Simulation summary

Compound & Case & Method & Final-state length of the newly formed C–H bond [Å] & Final-state length of the newly formed Si–F bond [Å] \\
\hline
(100) silicon with a 2×1 dimer reconstruction and every dimer atom singly H-terminated & etch step (*Si)2(*SiH)CF + HF(g) → (*Si)2CHF + *SiHF (HF breaking the C-Si dimer bond; C in place of the reacting Si atom), simulation cell of 1.18 nm² & r²SCAN+rVV10 & 1.10 & 1.62 \\